Computed values

Within ωB97M-V//r²SCAN+rVV10, the reaction ethanedithiol → C2H5S2* + H* (by S-H scission, opening one of the surface's Si-N bonds; ethanedithiol = 1,2-ethanedithiol) on amorphous Si₃N₄ with 4.3×10¹⁴ cm⁻² NH₂ and 4.3×10¹⁴ cm⁻² NH (1.16 nm² of surface per supercell) (remark: not checked against measurements; its edge-sharing tetrahedra may be unusually reactive; one patch of a glass that a learned potential made; the slab has a lower form) is found to have a reaction energy from the separated reactants to the adsorbed products of -0.65 eV. Within a collision-limit estimate on CCSD(T)//PBE0-D3(BJ), the gas-phase reaction TaF4(SH) → TaF4 + SH (remark: not checked against measurements) is found to have a log10 of the upper limit to the high-pressure-limit rate constant (s⁻¹) at 200 °C of -18.4, a log10 of the upper limit to the high-pressure-limit rate constant (s⁻¹) at 300 °C of -12.1 and a log10 of the upper limit to the high-pressure-limit rate constant (s⁻¹) at 400 °C of -7.7. Within r²SCAN+rVV10, adsorbed MoO₂Cl₂ on a hydroxylated rutile SnO₂(110) slab with 4.7 terminal OH and 4.7 bridging OH per square nanometre (adsorbed as the whole molecule, 0.78 per square nanometre) is found to have an adsorbate charge state from Bader charge analysis (net charge, electron gain negative) of -0.13 e and a vacuum level shift ΔE_vac due to adsorption of 0.90 eV. The Alᵢ defect in bixbyite In₂O₃ (BTE-RTA, T = 300 K, q = +3, n_def = 1e20 cm⁻³, carrier-phonon scattering not included) was studied in r²SCAN + T-matrix and Boltzmann transport (remark: this method missed its lab check on dopants that give free carriers; the defect's scattering is probably a little low), where its phonon frequency at 50% cumulative lattice thermal conductivity equals 1.2 THz and its phonon mean-free-path threshold below which 50% of heat conduction occurs equals 170 nm. Within RPBE//r²SCAN+rVV10, the reaction SrH* + F* + SiH4(g) → SrH2* + SiH3F(g) at a top Sr atom (originally bonded to 7 F) on (111) surface of SrF₂ (periodic surface cell, 1.29 nm² in area) (remark: not checked against measurements) is found to have a ΔE_uptake of the ligand of 1.34 eV. Within HSE06 ΔSCF on r²SCAN+rVV10 geometries, a Ta atom (bonded to 5 Cl, and to 3 O of the surface) of intact adsorbed TaCl5 on clean (0001) face of Al₂O₃ in the alpha phase (adsorbate coverage of 0.73 per nm²) (remark: not checked against measurements; less sure, as electrons probably drifted into a level that the hole pulls down; less sure for a transition metal in a compound) is found to have a Ta 4f7/2 XPS peak shift in binding energy, referenced to Ta with 5 bonded Cl neighbours in TaCl₅ vapour of -1.36 eV. Mo at the Σ11 (113)[1-10] symmetric tilt grain boundary in fcc Ir (substituting for Ir, 2.72 solute atoms per nm²) was studied in PBEsol + Landauer transport (remark: the same calculation in r2SCAN missed its lab check on pure metals' clean boundaries; the solute hardly binds there; the solute's site lies off the boundary plane; may not be converged), where its additional specific resistance due to the solute equals 0.11 fΩ m², its area-specific resistance equals 0.388 fΩ m², its average electron reflection coefficient equals 44.3 % and its Landauer G/A equals 1.141 ×10¹⁵ S/m². Within DFT (r2SCAN), a single Ga interstitial in amorphous sp² BN (mean of per-cell minimum-energy sites) (remark: not checked against measurements; the glass is a bond-switching model; charge or spin leaves the guest in some cells; an electronic state is unsure; a charge between them is left out, as it didn't stay on the guest; inside a band) is found to have an E(+3/+1) - E_VBM of -0.78 eV. Within DFT (LDA), polar orthorhombic (Pca21) Hf0.5Zr0.5O2 with Sc on 6.25% of the cation sites and compensating vacancies on 1.56% of the O sites ((001) film at +3% biaxial strain, one quasi-random Hf15Zr15Sc2O63 cell, uniform polarization reversal with oxygen crossing the cation planes, through Pbcm) (remark: not checked against measurements) is found to have a ΔEsw (switching barrier) of 141.0 meV per formula unit, a ΔE(reversed − initial), same dopant site occupancy of 2.6 meV per formula unit and a half of the polarisation reversal 2P_s along the c-axis of 68.7 μC/cm2. The initial uptake of bis(ethylcyclopentadienyl)ruthenium after the inhibitor bis(dimethylamino)dimethylsilane (100 Pa; a full layer wherever it stays) on unterminated Ru(0001) versus AlN(0001) bearing three NH₂ and one NH₃ per four top-layer Al atoms (one on each atom) (gas-phase precursor at a pressure of 10 Pa) was studied in transition-state theory on rev-vdW-DF2//r²SCAN+rVV10 (no better than guessing on published processes) (remark: this method missed its lab check on sticking probabilities; first steps on ideal surfaces, not a film's selectivity; this approach missed its lab check on selectivity; uptake on AlN may be too low; uptake on Ru(0001) is rough), where its log10 of the relative uptake rate on Ru(0001) versus AlN at 150 °C equals 30.3, its log10 of the relative uptake rate on Ru(0001) versus AlN at 250 °C equals 24.3 and its log10 of the relative uptake rate on Ru(0001) versus AlN at 350 °C equals 20.2. Within HSE06 on r²SCAN geometries, a Ga atom (bonded to 5 O; 3.27 Å from the defect) at interstitial H (charge -1; as H on metal; nearest metals Ga at 1.6 Å, Ga at 2.6 Å, Ga at 3.1 Å, Ga at 3.2 Å and Ga at 3.3 Å) in amorphous In-Ga oxide (In:Ga = 1:5) (remark: such values missed their lab check; a learned potential made the glass; usually not the lowest form at this charge) is found to have a ⁷¹Ga quadrupole coupling constant (C_Q) of 17.5 MHz. polar orthorhombic (Pca21) HfO₂ with Ti on 9.38% of the cation sites (zero stress, one Hf₂₉Ti₃O₆₄ special quasirandom structure (SQS)) was studied in r²SCAN+rVV10, where its Q_Bader(Ti), mean equals 2.36 e, its Q_Bader(Hf), mean equals 2.73 e and its Q_Bader(O), mean equals -1.35 e. Within DFT (r2SCAN), interstitial N at the Σ11 (113)[1-10] symmetric tilt grain boundary in L12 Al3Sc (1.81 solute atoms per nm²) is found to have a smallest distance between an nitrogen atom and any aluminum atom of 1.92 Å, a smallest distance between an nitrogen atom and any scandium atom of 2.17 Å, a Bader charge of the N solute of -2.48 e and a dilation normal to the GB plane relative to the clean GB of 0.02 Å. An O atom (neighbours Ga at 1.81 Å (which has 4 O), Ga at 1.89 Å (6 O), In at 2.22 Å (6 O); 2.7 Å from the defect) at interstitial H (charge -1; as H on metal; nearest metals Zn at 1.6 Å, Ga at 2.0 Å, Zn at 2.2 Å, Zn at 2.8 Å and Ga at 2.9 Å) in amorphous InGaZnO4 (cooled at 3 K/ps) was studied in LAK ΔSCF on r²SCAN geometries (remark: not checked against measurements; a learned potential made the glass; usually not the lowest form at this charge; without the cell's charged background, about 0.2 eV higher per unit of positive charge), where its O 1s core-level binding energy shift relative to the O average in the defect-free film equals -0.22 eV. The (Pt_{Si}–As_{Si}) defect complex in diamond cubic Si (charge 0, spin 1/2, about Cs symmetry, nucleus: Si with 4 Si at 2.35 to 2.36 Å, 5.95 Å from the atom with the most spin, mean of 2 alike) was studied in DD-PBE0 on HSE06 geometries (remark: the isotropic part lacks core polarization), where its A_iso(²⁹Si) equals -31.2 MHz and its silicon-29 dipolar hyperfine coupling constant (A∥ − A_iso)/2 equals -4.37 MHz. Within r²SCAN+rVV10//rev-vdW-DF2, the reaction RuF5* + AlH2* → RuF4* + AlH2F* on Ru(0001) (remark: the same calculation in rev-vdW-DF2 missed its lab check; further bonds break past the saddle) is found to have an energy barrier measured from the isolated adsorbed reactants of 0.11 eV. A Hf atom (bonded to 6 O at 1.95 to 2.27 Å; 2.3 Å from the defect's centre; 1.4 Å into the monoclinic HfO2 from the interface) at an O vacancy (charge +2; 1.5 Å into the monoclinic HfO2 from the interface) in a stack of monoclinic HfO2(001) on amorphous SiO2 was studied in r²SCAN ΔSCF on HSE06 geometries (remark: atoms' shifts narrowly missed their lab check; one small model of the interface; the frozen core made Hf's shifts 21% too large in test molecules), where its defect-induced shift in the Hf 4f binding energy of the same atom equals 0.86 eV. Within HSE06 on r²SCAN+rVV10 geometries, polar orthorhombic (Pca21) Hf0.5Zr0.5O2 with La on 12.5% of the cation sites, Ce on 6.25% of the cation sites and compensating vacancies on 3.12% of the O sites (stress-free, one quasi-random Hf13Zr13La4Ce2O62 cell, uniform polarization reversal through the tetragonal structure) (remark: not checked against measurements; the polar phase is strongly distorted; the tetragonal structure is distorted; the reversed state isn't stable) is found to have an activation energy to reach the tetragonal phase of 7.5 meV per formula unit. The (N_{O}–Mg_{Hf}) defect complex in m-HfO₂ (most stable configuration of each charge state) was studied in hybrid DFT (HSE06) (remark: not checked against measurements), where its E(+2/+1) - E_VBM equals 2.00 eV, its pressure coefficient of ε(+2/+1) − EV equals -14 meV/GPa and its shift per unit pressure of the (+2/+1) trap depth measured from the conduction band edge, EC − ET equals 14 meV/GPa. Within B2GP-PLYP-D3(BJ)//ωB97X-D3(BJ), the gas-phase dissociative ionization e⁻ + MoO2Cl(OtBu) → MoO2(OtBu) + Cl⁺ + 2 e⁻ (remark: not checked against measurements) is found to have a reaction threshold energy from thermochemistry at 0 K of 17.36 eV. The recoil ejection of O from the surface of W(110), with half a layer of O in threefold hollows (2×1) (kick along the outward normal to the O atom, which has 3 O-W bonds to the surface and is outermost, 1.13 nm² cell at 0 K, one trajectory after a recoil of 7.778 eV) was studied in r²SCAN molecular dynamics, where its kinetic energy of the oxygen atom's motion normal to the surface at 5.77 fs into the trajectory equals 6.04 eV, its kinetic energy of the oxygen atom's motion normal to the surface at 12.93 fs into the trajectory equals 3.17 eV, its kinetic energy of the oxygen atom's motion normal to the surface at 23.18 fs into the trajectory equals 1.58 eV, its kinetic energy of the oxygen atom's motion normal to the surface at 34.59 fs into the trajectory equals 0.94 eV and its kinetic energy of the oxygen atom's motion normal to the surface at 51.92 fs into the trajectory equals 0.57 eV. Within HSE06 on r²SCAN geometries, an O atom (bonded to 2 In and 1 Ga at 1.85 to 2.25 Å) in amorphous InGaZnO_x (In/Ga/Zn molar ratio 4/1/1) (pristine structure from quench run 3) (remark: such values missed their lab check; a learned potential made the glass) is found to have a C_Q(¹⁷O) of 5.84 MHz. the addition MoO₂Br₂(g) + HCHO(g) → Mo(HCOO)(OH)Br₂(g) was studied in r²SCAN-D4//ωB97X-D3(BJ) (remark: not checked against measurements), where its heat of reaction ΔH at 298 K equals -20.2 kJ mol⁻¹. the gas-phase ion-pair formation e⁻ + FeF2(CO)2 → FeF2(CO)⁻ + CO⁺ + e⁻ was studied in ωB97M-V//ωB97X-D3(BJ) (remark: not checked against measurements; spin-contaminated), where its reaction threshold energy from thermochemistry at 0 K equals 13.16 eV.